{"formula": "InGaZnO4 in a low-density amorphous state at 4.75 g/cm³", "case": "Zn atom (bonded to 4 O at 1.90 to 2.10 Å), quenched sample no. 4, free of defects", "xc": "LAK on r2SCAN geometries", "remark": "such values missed their lab check; a learned potential made the glass", "⁶⁷Zn quadrupolar coupling constant C_Q [MHz]": 16.3}
{"formula": "Zr2P", "sg": "Cmmm", "xc": "rev-vdW-DF2", "top of the phonon spectrum, neglecting LO/TO splitting [cm⁻¹]": 401, "zero-point vibrational energy (ZPVE) [eV atom⁻¹]": 0.038, "S_vib at 298 K per mole of formula units [J/(mol K)]": 85.8}
{"formula": "dissociation of adsorbed Al(CH3)2 into adsorbed Al(CH3) and CH3 on the Al-terminated RuAl(100) surface", "xc": "optB88-vdW//rev-vdW-DF2", "remark": "the same calculation in rev-vdW-DF2 missed its lab check", "Ea from the adsorbed reactant [eV]": 0.55}
{"formula": "α-cristobalite SiO2(101) with a single-silanol density of 4.9 nm⁻²", "case": "band of the antisymmetric C-H stretch of CH3 bonded to N (the lower in wavenumber of 2 such; 2 modes per cell) at the reacting site after the step O-H* + SiMe2(NMe2)2 → O-SiMe(NMe2)2* + CH4, 1.6 nm² supercell", "xc": "r2SCAN+rVV10", "remark": "such values missed their lab check in r2SCAN+rVV10; the product may have lower forms", "intensity-weighted ⟨ν̃_harm⟩ [cm⁻¹]": 2997, "Morse estimate of the anharmonic vibrational wave number [cm⁻¹]": 2870, "harmonic freq. (deuterated, H → D) [cm⁻¹]": 2219}
{"formula": "LaIrAs", "sg": "I41md", "case": "r2SCAN-relaxed structure", "xc": "LAK + Boltzmann transport with a constant relaxation time", "remark": "the same calculation in r2SCAN missed its lab check on Hall coefficients for a constant mean free path; a component's sign depends on the scattering that is assumed", "ordinary low-field Hall coefficient RH for B ∥ a at 295 K (negative for electrons) [×10⁻¹⁰ m³/C]": 2.16, "low-field ordinary RH (295 K, H ∥ c) [×10⁻¹⁰ m³/C]": -0.593, "ordinary Hall coefficient R0 in the weak-field limit at 295 K, averaged over directions (negative for electron-like carriers) [×10⁻¹⁰ m³/C]": 1.24}
{"formula": "a-Al2O3 (7.2 OH/nm²)", "case": "trichloro(propyl)silane adsorbed, supercell area 1.11 nm², p_gas = 10 Pa", "xc": "transition-state theory on r2SCAN+rVV10", "remark": "not checked against measurements; includes a surface proton's move; one patch of a glass that a learned potential made; the slab has a lower form", "log10 of the equilibrium fractional coverage by the intact molecule at 250 °C, ignoring reactions": -6.7}
{"formula": "electron-impact ion-pair formation from gas-phase ZnCl(NC4H8) yielding ZnCl⁻ and rearranged NC4H8⁺", "case": "ligand: pyrrolidino", "xc": "r2SCAN-D4//ωB97X-D3(BJ)", "remark": "not checked against measurements", "thermodynamic threshold (T = 0 K) [eV]": 5.92}
{"formula": "Ce-alloyed polar Pca2₁ HfO2 with Ce on 6.25% of cation sites", "case": "(111) film, εxx = εyy = +3%, single SQS cell (Hf30Ce2O64), lowest unconstrained switching pathway found, 32 f.u. switched", "xc": "DFT-PBEsol", "remark": "not checked against measurements", "switching barrier Eb [meV per formula unit]": 16.3}
{"formula": "gas-phase reaction Hf(NMe2)4 + H2S → Hf(NMe2)3(SH) + HNMe2", "xc": "transition-state theory on ωB97M(2)//PBE0-D3(BJ)", "remark": "not checked against measurements; the reactants first form a complex; the barrier from the reactants' complex may be much higher", "log10(k′/s⁻¹), with k′ the pseudo-first-order rate constant at 100 Pa co-reactant and 200 °C": 1.7, "log10(k′/s⁻¹), with k′ the pseudo-first-order rate constant at 100 Pa co-reactant and 300 °C": 1.8, "log10(k′/s⁻¹), with k′ the pseudo-first-order rate constant at 100 Pa co-reactant and 400 °C": 1.9}
{"formula": "the reaction Al(EtCp)I* → AlI* + (EtCp)* on Al/Co-terminated CoAl(110)", "xc": "r2SCAN+rVV10//rev-vdW-DF2", "remark": "the same calculation in rev-vdW-DF2 missed its lab check; the energy of spin polarization is rev-vdW-DF2's; the slab's lower magnetic state isn't used", "Ea from the adsorbed reactant [eV]": 0.59}
{"formula": "an adlayer of IrCp on Ir(211)", "case": "1.09 nm² cell", "xc": "rev-vdW-DF2", "remark": "a forced packing, past saturation", "Φ(θ = 5.5 nm⁻²) [eV]": 3.68, "average Bader charge per adsorbate at a coverage of 5.5 nm⁻² [e]": -0.08}
{"formula": "an isolated pair of neutral Ba and Re atoms", "case": "lowest electronic state found, relative to the separate atoms", "xc": "scalar-relativistic ωB97M-V", "remark": "not checked against measurements", "V(r = 0.9 Å) [eV]": 511.4, "V(r = 1 Å) [eV]": 322.9, "V(r = 1.1 Å) [eV]": 205.6}
{"formula": "gaseous HfCl3(NH2)", "case": "name: amidotrichlorohafnium", "xc": "ωB97M-V//ωB97X-D3(BJ)", "remark": "not checked against measurements", "vertical ionization energy [eV]": 10.46, "IP_ad [eV]": 9.85, "vertical first electron affinity [eV]": 0.05, "EA_ad [eV]": 0.68, "vertical detachment energy of the anion [eV]": 2.15}
{"formula": "the aqueous cleavage of the Si-N bond of Si(NH2)(OH)2-NH2 (a cluster model of silicon nitride) by F⁻", "case": "3 further explicit waters, etchant at 1 mol/L, associative path", "xc": "ωB97M-V/C-PCM//B3LYP-D4", "remark": "this method missed its lab check; ωB97M-V's Si-N barriers are far below those from measured etch rates", "Gibbs free energy barrier at 25 °C (largest rise from the reactants or any preceding minimum) [kJ/mol]": 57.9, "log10 k (Eyring, per bond, k in s⁻¹, 25 °C, 1 M etchant)": 2.7}
{"formula": "CsCl-type RuAl(110) on both sides of 7 atomic planes of N-terminated rock-salt TaN(111)", "case": "stack listed bottom to top, 8:12:8 surface unit cells, maximum strain 3%, twist between close-packed rows of successive crystals 7° then 7°", "xc": "DFT-r2SCAN", "remark": "an idealized interface; a layer is distorted or partly rebuilt", "interlayer spacing at the TaN/top RuAl interface [angstrom]": 1.80, "minimum N–Al separation across the TaN/upper RuAl interface [angstrom]": 2.02, "minimum N–Ru separation across the TaN/upper RuAl interface [angstrom]": 2.03, "minimum Ta–Al separation across the TaN/upper RuAl interface [angstrom]": 2.89, "minimum Ta–Ru separation across the TaN/upper RuAl interface [angstrom]": 2.70}
{"formula": "wurtzite Al0.75Sc0.25N alloyed with Y at 8.33% of the cation sites", "case": "(0001)-oriented film at +2% epitaxial strain, biaxial, one Al32Sc12Y4N48 special quasirandom structure, uniform switching through the hexagonal layered (h-BN-type) phase", "xc": "DFT-r2SCAN", "spontaneous polarisation along c, taken as half the switched charge [μC/cm²]": 96.4}
{"formula": "[Cr(C3H4N2)(OH)(H2O)4]²⁺(aq)", "case": "octahedral, quartet, ligand bound by 1 ring N, protonated at ring N; ligand, in any protonation state: pyrazole", "xc": "B3LYP-D4/C-PCM with no outer waters", "Cr–N(ring) bond length [angstrom]": 2.022, "Cr–O distance to the hydroxido ligand [angstrom]": 1.864, "minimum Cr–O(H2O) bond distance [angstrom]": 2.028, "longest Cr–water bond distance [angstrom]": 2.078}
{"formula": "reaction Rh(acac)3* → Rh(CH3C(O)CHC(CH2)O)(acac)2* + H* on Rh(111) precovered with 15.9 Si per nm²", "case": "1.57 nm² cell, acac: acetylacetonate", "xc": "harmonic transition-state theory on rev-vdW-DF2", "remark": "this method missed its lab check on clean surfaces' barriers", "base-10 logarithm of the forward reaction rate constant in s⁻¹ at 200 °C": -4.1, "base-10 logarithm of the forward reaction rate constant in s⁻¹ at 300 °C": -1.4, "base-10 logarithm of the forward reaction rate constant in s⁻¹ at 400 °C": 0.5, "log10 of the reverse rate constant in s⁻¹ at 300 °C, per site at unit coverages": -11.3, "base-10 logarithm of the reactive sticking coefficient at 300 °C": -15.0}
{"formula": "amorphous indium gallium zinc oxide with an atomic ratio of In:Ga:Zn = 2:1:1", "case": "O atom (of those within 4 Å) whose 1s level changes most at interstitial H (charge -1)", "xc": "LAK ΔSCF on r2SCAN geometries", "remark": "not checked against measurements; a learned potential made the glass; without the cell's charged background, about 0.2 eV higher per unit of positive charge; some sites include a lasting rearrangement of the glass; most sites probably have a lower form", "mean O 1s core-level binding-energy shift over 27 sites (relative to the O mean in the defect-free film) [eV]": -0.37, "O 1s core-level binding energy shift relative to the O average in the defect-free film (minimum over 27 sites) [eV]": -0.98, "Eb(O 1s, highest of 27 sites) − Eb(O 1s, defect-free film mean) [eV]": 0.54, "O 1s core-level shift (CLS) averaged over the 3 sites with 2 In, 1 Ga and 1 Zn as bonded neighbours, referenced to the mean O binding energy in the defect-free film [eV]": 0.09, "ΔBE(O 1s) vs. the defect-free film's O mean, avg. of the 5 sites bonded to 2 In + 1 Zn [eV]": -0.69, "ΔBE(O 1s) vs. the defect-free film's O mean, avg. of the 3 sites bonded to 2 In + 2 Zn [eV]": -0.72}
{"formula": "La/Nb co-doped tetragonal ZrO2 (P42/nmc) with 12.5% La and 12.5% Nb on the cation sites", "case": "unstressed, disorder represented by a single Zr24La4Nb4O64 quasirandom cell", "xc": "r2SCAN+rVV10", "remark": "the tetragonal cell is distorted, and is tetragonal only on average", "average Bader charge of La [e]": 2.16, "average Bader charge of Zr [e]": 2.69, "average Bader charge of Nb [e]": 2.82, "average Bader charge of O [e]": -1.32}
{"formula": "surface reaction AlI2_ads → AlI_ads + I_ads on Al3Sc(111), Al/Sc termination", "xc": "harmonic transition-state theory on rev-vdW-DF2", "remark": "this method missed its lab check on barriers", "base-10 logarithm of the forward reaction rate constant in s⁻¹ at 200 °C": 11.6, "base-10 logarithm of the forward reaction rate constant in s⁻¹ at 300 °C": 11.7, "base-10 logarithm of the forward reaction rate constant in s⁻¹ at 400 °C": 11.8, "log10 of the reverse rate constant in s⁻¹ at 300 °C, per site at unit coverages": 10.3}
{"formula": "SiCl on the (110) surface of molybdenum precovered with 16.9 silicon atoms per nm²", "case": "1.12 nm² surface supercell", "xc": "RPBE//rev-vdW-DF2", "remark": "the same calculation in rev-vdW-DF2 missed its lab check on clean surfaces; the surface itself rearranges; an adsorbed state may be short-lived", "shift in adsorption energy vs. the clean surface (positive if weaker) [eV]": 1.36}
{"formula": "LiSr2Ge3", "sg": "Pnnm", "case": "r2SCAN structure, axes c < a < b", "xc": "DFT-HSE06", "specific Sharvin conductance, (001) plane [×10¹⁵ S/m²]": 0.266, "specific Sharvin conductance, (100) plane [×10¹⁵ S/m²]": 0.107, "specific Sharvin conductance, (010) plane [×10¹⁵ S/m²]": 0.0282, "specific Sharvin conductance, (110) plane [×10¹⁵ S/m²]": 0.0797, "specific Sharvin conductance, (101) plane [×10¹⁵ S/m²]": 0.251, "specific Sharvin conductance, (011) plane [×10¹⁵ S/m²]": 0.248}
{"formula": "aluminium nitride", "sg": "P63mc", "case": "ordered alloy with Si substituting for 1 of 8 N atoms, wurtzite, charge-neutral Al8N7Si supercell, space group P3m1, uniaxial tension along [0001], other stress components relaxed", "xc": "DFT-r2SCAN", "remark": "run without spin, though a magnetic state lies lower at the highest stress", "transverse strain perpendicular to the loading direction and to [2-1-10] at 1% tensile strain [%]": -0.2, "transverse strain perpendicular to the loading direction and to [2-1-10] at 2.5% tensile strain [%]": -0.5, "transverse strain perpendicular to the loading direction and to [2-1-10] at 5% tensile strain [%]": -0.9, "transverse strain perpendicular to the loading direction and to [2-1-10] at 7.5% tensile strain [%]": -1.3, "transverse strain perpendicular to the loading direction and to [2-1-10] at 8.8% tensile strain [%]": -1.4, "transverse strain perpendicular to the loading direction and to [2-1-10] at 10% tensile strain [%]": -1.5}